Computed values

The C–Al complex (C(Si)–Al(Si)) in 4H-SiC (4H polytype, charge 0, spin 1/2, on the quasi-cubic site of Si and the quasi-cubic site of Si, about C1 symmetry, nucleus: C with 1 C at 1.59 Å, 2 Si at 1.94 Å and 1 Al at 2.16 Å, with the most spin) was studied in HSE, where its isotropic HFCC for ¹³C equals 44.2 MHz, its anisotropic ¹³C HFC A_aniso (A∥ = A_iso + 2A_aniso) equals 40.2 MHz, its ∫(ρ↑ − ρ↓) dV over the atom's Voronoi cell equals 0.414 electrons, its PAW-sphere s spin population of the atom equals 0.014 electrons and its PAW-sphere p spin population of the atom equals 0.226 electrons.
The Be–B complex (Be(C)–B(C)) in diamond (C) (charge 0, spin 1/2, about Cs symmetry, nucleus: C with 3 C at 1.50 to 1.52 Å and 1 Be at 1.68 Å, with the most spin) was studied in HSE (remark: probably depends on the cell's size), where its isotropic HFCC for ¹³C equals 45.1 MHz, its anisotropic ¹³C HFC A_aniso (A∥ = A_iso + 2A_aniso) equals 31.0 MHz, its ∫(ρ↑ − ρ↓) dV over the atom's Voronoi cell equals 0.240 electrons, its PAW-sphere s spin population of the atom equals 0.012 electrons and its PAW-sphere p spin population of the atom equals 0.166 electrons.